Computed values

| crystal | case | theory | remark | binding energy to the surface (negative if bound) [eV] |
|---|---|---|---|---|
| (benzene)(1,3-cyclohexadiene)ruthenium adsorbed on α-cristobalite SiO2(101) with 4.9 single silanols per nm² | coverage 0.61 × 10¹⁴ cm⁻², molecular state | ωB97M-V//r²SCAN+rVV10 | the same calculation in r2SCAN+rVV10 missed its lab check | -0.91 |
| MoO2Cl2 adsorbed on Si(111)-(1×1)-Cl with monolayer Cl termination of the top Si atoms | coverage 0.87 × 10¹⁴ cm⁻², molecular state | HSE06-D3//r²SCAN+rVV10 | not checked against measurements | -0.41 |
| B2H6-adsorbed hydroxylated α-Al2O3 (0001) surface, 15.3 bridging OH groups/nm² | coverage 0.73 × 10¹⁴ cm⁻², molecular state | r²SCAN+rVV10 | not checked against measurements | -0.41 |
| InMe3 adsorbed on fluorinated monoclinic HfO2(-111), with 18.3 F per nm² | coverage 0.76 × 10¹⁴ cm⁻², molecular state | RPBE-D3//r²SCAN+rVV10 | not checked against measurements; partly dissociated, with a bond stretched by over 18%; the surface is metastable, as it has a lower form; at best metastable, as a reacted form is lower in r2SCAN+rVV10; a bond of the surface opens | -0.44 |